Relaxed structures from a DFT study of Mn on Al's site at the Al core of the perfect 60° dislocation in AlAs (F-43m)

They can include metastable forms and reference structures, such as a clean host or a free molecule. Learned potentials proposed many of the starting structures, and made any amorphous part.

The defect in the dipole's cell (Al287As288Mn, net moment 4 μB), relaxed in r2SCAN:
576
Lattice="18.933 -19.7561 -0.9002 22.6942 19.7561 0.4501 0 0 16.0645" pbc="T T T"
As 24.873 -0.425 -0.258
Al 27.133 0.454 -0.257
As 23.033 -3.703 -0.02
Al 18.337 -2.87 -0.029
Al 25.342 -2.862 -0.01
As 20.888 -6.989 0.147
Al 23.197 -6.168 0.118
As 16.095 -3.742 0.068
As 30.325 -3.467 0.142
As 20.653 -16.877 0.217
Al 23.031 -16.041 0.21
As 23.2 -13.572 0.232
Al 25.562 -12.78 0.241
As 25.617 -10.287 0.213
Al 20.943 -9.452 0.214
Al 27.96 -9.455 0.245
As 27.965 -6.936 0.174
Al 16.271 -6.184 0.22
Al 30.3 -6.024 0.232
Al 16.133 -16.041 0.281
As 16.287 -13.588 0.336
Al 18.595 -12.744 0.268
As 18.637 -10.286 0.267
Al 14.072 -9.479 0.393
As 14.012 -7.053 0.4
Al 11.622 -3.005 0.43
Al 32.818 -2.809 0.447
As 11.115 -0.626 0.355
As 11.785 -10.294 0.52
Al 9.46 -6.372 0.63
As 40.436 -0.437 0.622
As 7.14 -7.058 0.739
As 33.399 -0.361 0.743
Al 35.899 0.495 0.678
As 9.448 -3.989 0.759
As 36.504 2.887 0.803
Al 5.158 -2.843 0.894
Mn 30.775 0.594 0.917
Al 32.152 3.966 0.934
Al 34.49 7.052 0.908
As 29.981 2.968 1.047
As 32.174 6.363 1.006
As 5.732 -0.428 1.087
Al 8.176 0.339 1.085
Al 1.192 0.446 1.061
As 8.851 2.755 1.133
Al 29.845 10.287 1.116
Al 11.36 3.457 1.246
As 11.332 6.005 1.227
Al 27.598 7.069 1.189
As 13.674 9.447 1.237
As 27.549 9.495 1.211
Al 25.496 3.729 1.345
As 25.342 6.179 1.295
Al 13.665 6.926 1.294
As 20.684 9.446 1.329
Al 16.019 10.272 1.307
Al 22.993 10.286 1.301
As 23.045 12.746 1.334
As 16.083 12.764 1.311
Al 25.352 13.606 1.293
As 16.258 2.842 1.421
As 18.417 6.151 1.364
Al 20.728 6.981 1.355
Al 18.443 13.566 1.353
As 18.637 16.035 1.417
As 25.529 16.06 1.377
Al 21.016 16.881 1.423
As 14.419 -0.524 1.523
As 23.245 2.856 1.455
Al 18.569 3.684 1.451
Al 16.666 0.39 1.625
As 21.386 -0.435 1.713
As 28.553 -0.303 1.717
Al 23.659 0.417 1.704
As 19.527 -3.709 2.001
As 26.626 -3.658 2.032
Al 21.809 -2.875 1.96
As 24.405 -6.979 2.14
Al 19.711 -6.164 2.147
Al 14.918 -2.912 2.057
Al 28.949 -2.726 2.071
Al 19.543 -16.036 2.232
Al 22.052 -12.743 2.241
As 22.107 -10.274 2.224
Al 24.438 -9.458 2.212
As 17.429 -7.006 2.228
Al 26.732 -6.137 2.161
As 17.205 -16.904 2.274
As 19.722 -13.575 2.269
As 29.123 -10.333 2.27
Al 17.496 -9.455 2.28
As 31.477 -6.902 2.27
Al 15.195 -12.729 2.359
As 15.209 -10.293 2.388
Al 12.863 -6.26 2.425
Al 33.854 -6.139 2.412
As 12.738 -3.842 2.419
Al 10.63 -9.531 2.55
As 34.002 -3.647 2.462
Al 36.439 -2.871 2.525
As 10.603 -7.129 2.613
Al 39.355 0.427 2.634
As 36.949 -0.434 2.653
Al 6.05 -6.214 2.769
Al 8.442 -3.103 2.805
Al 32.57 0.814 2.809
Al 35.514 3.813 2.837
As 6.128 -3.78 2.878
As 33.205 3.141 2.945
As 35.592 6.233 2.903
Al 31.026 7.103 3.039
As 9.008 -0.73 3.109
As 2.276 -0.412 3.06
Al 4.662 0.44 3.091
As 5.235 2.869 3.115
Al 7.673 3.625 3.138
Al 28.838 3.8 3.065
As 30.997 9.512 3.102
As 7.785 6.117 3.155
As 28.764 6.236 3.151
Al 10.161 6.896 3.217
Al 12.508 10.322 3.228
Al 26.416 10.313 3.229
As 12.667 2.729 3.285
As 14.888 6.126 3.322
Al 24.186 7.001 3.306
As 17.194 9.445 3.321
As 24.131 9.455 3.3
Al 19.525 10.268 3.337
As 26.441 12.752 3.285
Al 13.132 0.265 3.432
As 26.64 2.885 3.354
Al 14.996 3.639 3.392
Al 22.067 3.7 3.445
As 21.9 6.157 3.366
Al 17.22 6.965 3.36
As 19.589 12.737 3.357
Al 21.921 13.577 3.351
As 22.12 16.038 3.419
Al 24.46 16.912 3.399
As 19.783 2.859 3.479
Al 27.187 0.485 3.611
As 17.896 -0.438 3.677
As 24.921 -0.422 3.723
Al 20.169 0.412 3.678
As 23.035 -3.701 3.996
Al 18.337 -2.87 3.986
Al 25.345 -2.862 3.994
Al 23.199 -6.166 4.133
As 16.094 -3.742 4.084
As 20.656 -16.877 4.231
Al 23.033 -16.041 4.225
As 23.202 -13.571 4.248
As 25.62 -10.285 4.228
Al 20.944 -9.452 4.23
As 20.889 -6.988 4.163
As 27.971 -6.93 4.19
Al 16.27 -6.184 4.236
As 30.338 -3.446 4.15
Al 16.129 -16.048 4.295
Al 25.563 -12.778 4.256
Al 18.594 -12.746 4.285
As 18.637 -10.287 4.283
Al 27.963 -9.45 4.261
Al 30.304 -6.003 4.25
As 16.288 -13.593 4.352
Al 14.072 -9.479 4.411
As 14.012 -7.053 4.416
Al 11.622 -3.006 4.446
As 11.115 -0.626 4.372
As 11.784 -10.291 4.539
Al 32.843 -2.766 4.46
Al 9.459 -6.373 4.646
As 40.445 -0.437 4.625
As 33.462 -0.336 4.734
Al 35.9 0.456 4.675
As 7.139 -7.06 4.754
As 9.447 -3.99 4.776
As 36.51 2.861 4.814
Al 5.157 -2.843 4.91
Al 34.489 7.056 4.933
Al 32.175 3.972 5.008
As 32.17 6.368 5.036
As 5.73 -0.428 5.103
Al 8.175 0.339 5.101
Al 1.197 0.446 5.071
As 8.851 2.756 5.149
As 29.936 3.104 5.11
Al 29.844 10.284 5.128
As 11.332 6.005 5.243
Al 27.601 7.055 5.166
As 27.55 9.484 5.211
Al 11.36 3.458 5.262
As 25.343 6.174 5.306
Al 13.665 6.927 5.31
As 13.674 9.449 5.254
As 20.685 9.446 5.345
Al 16.02 10.274 5.321
Al 22.993 10.286 5.315
As 16.083 12.765 5.323
Al 25.351 13.606 5.309
As 16.259 2.843 5.437
Al 25.485 3.726 5.358
As 18.418 6.152 5.38
Al 20.729 6.981 5.37
As 23.044 12.747 5.35
Al 18.443 13.568 5.366
As 18.639 16.037 5.425
As 25.527 16.061 5.394
Al 21.018 16.881 5.435
As 14.419 -0.523 5.539
As 23.238 2.853 5.463
Al 18.571 3.684 5.464
Al 16.666 0.391 5.64
As 21.392 -0.436 5.715
As 28.286 -0.377 5.739
Al 23.667 0.416 5.682
As 19.526 -3.71 6.016
As 26.628 -3.659 6.048
Al 21.807 -2.876 5.973
Al 14.919 -2.91 6.073
Al 28.972 -2.77 6.101
Al 30.23 0.939 6.122
Al 19.546 -16.035 6.247
As 22.109 -10.274 6.239
Al 24.439 -9.457 6.227
As 17.428 -7.007 6.243
As 24.405 -6.979 6.156
Al 19.71 -6.165 6.163
Al 26.732 -6.139 6.176
As 17.212 -16.903 6.286
As 19.724 -13.575 6.285
Al 22.054 -12.742 6.257
As 29.124 -10.331 6.286
Al 17.495 -9.456 6.296
As 31.48 -6.897 6.285
Al 15.194 -12.734 6.374
As 15.208 -10.297 6.404
Al 12.864 -6.258 6.441
Al 33.858 -6.136 6.424
As 12.739 -3.84 6.435
As 34.017 -3.648 6.466
Al 36.452 -2.868 6.539
Al 10.632 -9.524 6.568
As 10.604 -7.123 6.63
As 36.993 -0.439 6.65
Al 39.375 0.425 6.642
Al 6.049 -6.215 6.784
Al 8.441 -3.103 6.821
Al 32.636 0.712 6.844
Al 35.522 3.795 6.846
As 6.127 -3.781 6.894
As 35.594 6.219 6.918
As 33.233 3.074 6.97
As 9.007 -0.73 7.126
As 2.271 -0.41 7.077
Al 4.659 0.441 7.107
As 5.235 2.87 7.131
Al 28.777 3.925 7.117
Al 31.029 7.123 7.063
As 30.997 9.528 7.121
Al 7.673 3.625 7.154
As 7.786 6.118 7.17
As 28.739 6.329 7.183
Al 10.162 6.897 7.233
Al 12.509 10.326 7.244
Al 26.42 10.303 7.238
As 12.668 2.73 7.301
As 14.89 6.126 7.338
Al 24.188 7.002 7.32
As 17.195 9.446 7.337
As 24.132 9.454 7.314
As 26.442 12.745 7.298
Al 13.133 0.265 7.449
As 26.619 2.9 7.381
Al 14.998 3.639 7.408
As 21.902 6.156 7.38
Al 17.221 6.965 7.376
Al 19.525 10.27 7.353
As 19.588 12.74 7.373
Al 21.919 13.579 7.367
As 22.117 16.04 7.436
Al 24.458 16.914 7.415
As 19.782 2.858 7.494
Al 22.066 3.697 7.461
As 17.9 -0.438 7.69
Al 20.175 0.411 7.688
Al 27.047 0.481 7.687
As 24.824 -0.44 7.753
As 23.028 -3.709 8.012
Al 18.337 -2.871 8.002
Al 25.337 -2.871 8.011
Al 23.195 -6.172 8.149
As 16.094 -3.742 8.1
As 20.657 -16.877 8.247
Al 23.033 -16.041 8.242
As 25.621 -10.284 8.245
Al 20.943 -9.454 8.245
As 20.886 -6.992 8.178
As 27.974 -6.927 8.206
As 30.359 -3.436 8.177
Al 16.138 -16.049 8.309
As 23.202 -13.571 8.264
Al 25.564 -12.777 8.272
Al 18.596 -12.746 8.3
As 18.637 -10.288 8.299
Al 27.964 -9.449 8.277
Al 16.27 -6.185 8.252
Al 30.31 -6.003 8.267
As 16.292 -13.594 8.367
Al 14.072 -9.481 8.426
As 14.012 -7.054 8.432
As 11.115 -0.625 8.388
Al 11.622 -3.004 8.462
Al 32.892 -2.773 8.479
As 11.784 -10.295 8.554
Al 9.459 -6.37 8.663
As 40.443 -0.434 8.65
Al 35.974 0.434 8.688
As 7.139 -7.055 8.772
As 9.448 -3.987 8.792
As 33.607 -0.385 8.756
As 36.528 2.854 8.826
Al 5.155 -2.842 8.925
Al 34.489 7.051 8.943
Al 32.184 3.961 8.997
As 32.171 6.358 9.047
As 5.726 -0.427 9.119
Al 8.172 0.34 9.118
Al 1.195 0.446 9.091
As 29.918 3.141 9.103
Al 29.843 10.29 9.15
As 8.85 2.756 9.166
Al 27.585 7.081 9.214
As 27.544 9.504 9.24
Al 11.36 3.458 9.278
As 11.332 6.006 9.259
As 25.334 6.183 9.33
Al 13.666 6.927 9.326
As 13.675 9.449 9.269
Al 16.02 10.275 9.337
Al 22.994 10.286 9.332
As 16.083 12.767 9.34
Al 25.351 13.605 9.322
Al 25.471 3.737 9.388
As 18.42 6.151 9.396
Al 20.731 6.981 9.386
As 20.685 9.447 9.36
As 23.044 12.747 9.366
Al 18.443 13.569 9.385
As 18.638 16.038 9.447
As 25.526 16.061 9.408
As 16.261 2.842 9.454
As 23.229 2.856 9.488
Al 18.573 3.683 9.483
Al 21.017 16.884 9.454
As 14.423 -0.523 9.555
As 21.368 -0.44 9.742
As 28.264 -0.374 9.743
Al 16.671 0.391 9.656
Al 23.631 0.418 9.727
Al 30.256 0.913 9.943
As 19.523 -3.713 10.033
Al 21.804 -2.879 9.991
As 26.622 -3.661 10.064
Al 14.919 -2.911 10.089
Al 28.961 -2.769 10.109
Al 24.439 -9.459 10.244
As 24.404 -6.981 10.172
Al 19.709 -6.168 10.179
Al 26.731 -6.142 10.192
As 17.217 -16.904 10.305
Al 19.549 -16.035 10.265
As 19.725 -13.575 10.301
Al 22.054 -12.743 10.273
As 22.108 -10.274 10.256
As 29.124 -10.332 10.302
Al 17.495 -9.458 10.312
As 17.427 -7.009 10.259
As 31.48 -6.9 10.302
Al 15.194 -12.736 10.387
As 15.208 -10.298 10.419
Al 33.859 -6.144 10.447
Al 12.864 -6.258 10.457
As 12.739 -3.84 10.451
As 34.019 -3.659 10.503
Al 10.632 -9.526 10.582
As 10.604 -7.124 10.645
Al 36.453 -2.87 10.564
As 37 -0.442 10.701
Al 39.379 0.424 10.677
Al 6.048 -6.21 10.801
Al 8.442 -3.101 10.837
Al 32.628 0.702 10.754
Al 35.519 3.79 10.846
As 6.127 -3.777 10.91
As 35.594 6.216 10.929
As 33.231 3.062 10.966
As 9.008 -0.728 11.141
As 2.268 -0.41 11.098
Al 4.657 0.441 11.125
As 5.233 2.869 11.149
Al 31.032 7.115 11.077
As 30.998 9.522 11.136
Al 7.672 3.625 11.171
Al 28.781 3.899 11.154
As 7.785 6.117 11.187
As 28.745 6.31 11.206
Al 10.161 6.896 11.249
As 12.668 2.73 11.317
Al 24.184 7.004 11.346
As 24.13 9.456 11.334
Al 12.509 10.323 11.259
Al 26.413 10.317 11.262
As 26.439 12.755 11.317
As 26.615 2.903 11.404
Al 14.999 3.639 11.424
As 14.89 6.126 11.353
As 21.899 6.157 11.401
Al 17.222 6.965 11.392
As 17.195 9.446 11.353
Al 19.526 10.27 11.37
As 19.588 12.741 11.391
Al 21.919 13.58 11.384
Al 24.457 16.912 11.432
Al 13.135 0.265 11.464
As 19.784 2.859 11.516
Al 22.067 3.7 11.489
As 22.115 16.042 11.455
As 17.897 -0.438 11.712
Al 20.169 0.412 11.718
Al 27.06 0.493 11.715
As 24.836 -0.436 11.775
As 23.027 -3.708 12.028
Al 18.337 -2.871 12.019
Al 25.335 -2.87 12.031
As 16.094 -3.742 12.116
As 20.886 -6.991 12.195
As 27.969 -6.932 12.222
Al 23.195 -6.172 12.166
As 30.341 -3.447 12.188
As 20.654 -16.877 12.267
Al 16.137 -16.048 12.322
Al 23.032 -16.041 12.26
As 23.201 -13.572 12.281
Al 25.563 -12.779 12.289
Al 18.595 -12.746 12.315
As 18.636 -10.288 12.315
As 25.619 -10.286 12.261
Al 20.943 -9.454 12.262
Al 27.962 -9.452 12.293
Al 16.27 -6.185 12.268
Al 30.304 -6.011 12.281
As 16.29 -13.593 12.382
Al 14.073 -9.48 12.441
As 14.012 -7.054 12.448
As 11.117 -0.624 12.403
Al 11.623 -3.004 12.478
Al 32.856 -2.784 12.497
As 11.784 -10.294 12.568
Al 9.46 -6.37 12.678
As 33.502 -0.366 12.747
As 40.439 -0.435 12.683
Al 35.92 0.447 12.707
As 7.139 -7.053 12.786
As 9.448 -3.987 12.807
As 36.522 2.856 12.835
Al 5.156 -2.842 12.943
Al 32.198 3.953 12.997
Al 34.491 7.053 12.953
As 5.729 -0.427 13.136
Al 8.174 0.34 13.134
Al 1.193 0.446 13.115
As 29.944 3.122 13.133
As 32.175 6.352 13.061
As 8.85 2.755 13.182
Al 27.586 7.082 13.229
Al 29.844 10.292 13.162
Al 11.36 3.457 13.294
As 11.332 6.005 13.275
As 25.338 6.178 13.349
Al 13.666 6.925 13.341
As 13.675 9.446 13.285
As 27.545 9.505 13.254
Al 22.992 10.288 13.35
Al 25.351 13.606 13.343
Al 25.492 3.73 13.432
As 18.418 6.152 13.413
Al 20.729 6.982 13.406
As 20.684 9.447 13.377
Al 16.021 10.271 13.355
As 23.044 12.748 13.382
As 16.084 12.762 13.361
Al 18.443 13.568 13.405
As 25.527 16.062 13.426
As 16.259 2.843 13.47
As 23.243 2.858 13.512
Al 18.571 3.684 13.501
As 18.636 16.038 13.473
Al 21.016 16.883 13.475
As 14.42 -0.523 13.572
Al 16.667 0.391 13.675
As 21.385 -0.435 13.765
As 28.269 -0.376 13.765
Al 23.656 0.422 13.758
As 19.526 -3.71 14.049
Al 21.807 -2.876 14.009
As 26.62 -3.66 14.082
Al 14.919 -2.91 14.105
Al 28.961 -2.772 14.129
As 24.403 -6.98 14.188
Al 19.71 -6.165 14.195
Al 26.729 -6.141 14.208
Al 30.17 0.983 14.202
As 17.202 -16.902 14.325
Al 19.541 -16.036 14.282
As 19.721 -13.576 14.318
Al 22.052 -12.744 14.29
As 22.107 -10.275 14.272
As 29.123 -10.334 14.318
Al 17.496 -9.455 14.328
Al 24.437 -9.459 14.26
As 17.428 -7.007 14.276
As 31.478 -6.906 14.315
Al 15.198 -12.73 14.402
As 15.209 -10.294 14.435
Al 12.866 -6.257 14.473
Al 33.854 -6.144 14.463
As 12.74 -3.84 14.467
As 34.003 -3.653 14.518
Al 10.635 -9.524 14.597
Al 36.437 -2.87 14.585
As 10.606 -7.123 14.661
As 36.939 -0.429 14.727
Al 39.349 0.429 14.696
Al 6.05 -6.214 14.818
Al 32.673 0.745 14.778
As 6.128 -3.78 14.926
Al 8.442 -3.103 14.853
Al 35.537 3.808 14.855
As 35.597 6.229 14.943
As 33.249 3.091 14.983
As 2.274 -0.411 15.115
Al 4.661 0.44 15.142
Al 31.033 7.125 15.087
As 31.001 9.53 15.148
As 9.008 -0.73 15.157
As 5.235 2.869 15.165
Al 7.673 3.624 15.187
Al 28.841 3.923 15.203
As 7.785 6.117 15.203
As 28.748 6.329 15.219
As 12.667 2.729 15.333
Al 10.161 6.894 15.265
As 24.13 9.457 15.349
Al 12.508 10.319 15.274
Al 26.417 10.31 15.282
As 26.441 12.749 15.334
As 26.67 2.886 15.424
Al 14.997 3.639 15.441
As 14.888 6.126 15.37
As 21.901 6.157 15.416
Al 17.22 6.964 15.41
Al 24.186 7.006 15.361
As 17.194 9.444 15.371
Al 19.525 10.268 15.387
As 19.589 12.738 15.407
Al 21.92 13.577 15.401
Al 24.459 16.913 15.449
Al 13.133 0.265 15.481
As 19.782 2.859 15.531
Al 22.067 3.699 15.504
As 22.119 16.038 15.471
As 17.898 -0.438 15.727
Al 20.172 0.413 15.733
